Li2 Ni12 P7 (P-6, no. 174), r2SCAN structure
functional: HSE
product ρλ of resistivity and mean free path (constant mean free path, along a): 28.7 ×10⁻¹⁶ Ω m²
product ρλ of resistivity and mean free path (constant mean free path, along c): 12.4 ×10⁻¹⁶ Ω m²
product ρλ of resistivity and mean free path (constant mean free path, from the conductivity's mean over directions): 19.9 ×10⁻¹⁶ Ω m²

Sb-doped 4H-SiC (P6₃mc, 0.781% of Si sites substituted, 3.8×10²⁰ cm⁻³), periodic array of neutral dopants, site beside 4 C (hexagonal), at the undoped r2SCAN lattice, site symmetry 3m, no spin-orbit coupling
functional: LAK on r2SCAN geometries
remark: the same calculation in HSE06 missed its lab check; another form is close in energy, and other methods may prefer it
computed change in the band gap on doping (between the host-like band edges): -0.034 eV

vitreous HfO2, reaction Hf-O + H2 → Hf-H + H-O of one molecule with one Hf-O bond, at one 1.91 Å bond picked for a low product, with the attacked Hf bonded to 6 O, and the leaving O to 2 Hf at an angle of 140° to the bond
functional: rev-vdW-DF2 on r2SCAN+rVV10 geometries
remark: barely checked against measurements; a learned potential made the glass; other bonds change too; probably about 0.2 eV too low, to judge by coupled cluster on molecules; the search is unsure in glasses with a metal; includes the molecule's move from another atom, where it may react more easily; the attacked bond doesn't fully break
activation barrier (from the molecule's lowest state beside the bond): 0.85 eV

gas-phase dissociative electron attachment e⁻ + Rh(CNMe) → Rh⁻ + CNMe, CNMe: methyl isocyanide
functional: PBE0-D3(BJ)//ωB97X-D3(BJ)
remark: not checked against measurements; an atom's spin-orbit lowering may be too small
thermochemical threshold energy at 0 K: 1.23 eV